DFT results

ZrV2Ga4 (I4/mmm) by r2SCAN+SOC => ΔEf -0.47 eV atom⁻¹
Ti2LaGe4 (I4/mmm) by LDA => ΔEf -0.57 eV atom⁻¹
LiLaOSe (P4/nmm) by PBEsol => ΔEf -2.47 eV atom⁻¹
Ba2NbSnO6 (Fm-3m) by PBEsol => ΔEf -2.61 eV atom⁻¹
MoTiC (P31m) by r2SCAN => ΔEf -0.59 eV atom⁻¹
Ta3Hf2N4 (P-3m1) by PBEsol => ΔEf -1.38 eV atom⁻¹
Al7Cu (Pmmm) by PET-OMAD-S (machine-learned potential) => ΔEf -0.01 eV atom⁻¹
V3CN2 (Ima2) by LDA (remark: doubtful: it includes the strain energy of another functional's geometry) => ΔEf -1.12 eV atom⁻¹
Ru3NiNb8 (C2/m) by SevenNet-0 (machine-learned potential) (remark: doubtful: it relaxed to a cell whose proportions differ from the given one's by over 8%) => ΔEf -0.15 eV atom⁻¹
TaInSe4 (P2/c) by r2SCAN => ΔEf -0.65 eV atom⁻¹
VSi5C6 (P3m1) by PET-OMat-S (machine-learned potential) => ΔEf -0.15 eV atom⁻¹
Sr6Te4SSe (C2/m) by PET-OMAD-S (machine-learned potential) => ΔEf -1.85 eV atom⁻¹
Cu2STe (P-4m2) by r2SCAN-L => ΔEf -0.19 eV atom⁻¹
Zr2VAuN (P4/mmm) by MACE-MPA-0 (machine-learned potential) => ΔEf -0.90 eV atom⁻¹
LuSbCl6 (C2) by r2SCAN+D3(BJ) => ΔEf -1.81 eV atom⁻¹
WV3C4 (Amm2) by TM (remark: doubtful: the cell isn't fully relaxed) => ΔEf 0.22 eV atom⁻¹